formula & space group & case & functional & result & experimental value \\
\hline
r-boron nitride & R3m & P = 3 GPa & HSE06+BSE & binding energy of the lowest direct exciton 0.758 eV; energy of the lowest bright exciton 5.285 eV; refractive index at 589 nm with excitons 2.247 & BN (hexagonal, P63/mmc) at ambient pressure: exciton binding energy = 130 meV; BN (phase not stated) at ambient pressure: refractive index = 2.1 \\
CrB-type AlHf & - & - & GGA-PBEsol & density of states within about 0.2 eV of the Fermi level 0.574 states/eV per atom; mean Fermi velocity 4.683 10⁵ m/s; Drude plasma energy (mean over directions) 4.592 eV; resistivity times mean free path, ρλ (mean over directions) 12.89 10⁻¹⁶ Ω m² & - \\